bare (100) face of TiN, surface Ti atom (bonded to 5 N, and to N of the adsorbate; 0.1 Å below the adsorbate-free surface's top heavy atom) beside intact adsorbed NEt3, coverage 0.86 per nm² by r2SCAN+rVV10 => length of the shortest titanium–nitrogen bond 2.08 angstrom, longest Ti–N bond length 2.12 angstrom, bond length between surface Ti and adsorbate N 2.61 angstrom